crystal  space group  method  remark  excess enthalpy over a mechanical mixture of C2/m CdSn5Te6 and C2/m CdSn5S6 [meV per atom]
CdSn5Te2S4  C2/m, No. 12  SCAN  doubtful: it includes the strain energy of another functional's geometry  44.13